DFT results

Crystal  Space group  System  Method  Result  lab value
orthorhombic tantalum pentoxide  Cmmm, orthorhombic  -  GGA-PBE  lowest optical phonon at the zone centre (negative if imaginary) -28.09 cm⁻¹; mean electronic relative permittivity 5.455  Ta2O5 (phase not stated): electronic permittivity = 4.84 (from refractive index squared)
trigonal ordered Mg0.25Zn0.75S  P3m1, trigonal  (0001) in-plane biaxial strain of -0.75%  PET-OMat-S (machine-learned potential)  lowest optical phonon at the zone centre (negative if imaginary) 53.51 cm⁻¹  -